DFT results

According to RPA@r²SCAN, MoZrSi2C4 in P3m1 (ordered, space group P3m1, 20% unlike pairs) has an energy relative to the P3m1 order with 40% unlike pairs of -93.91 meV/atom.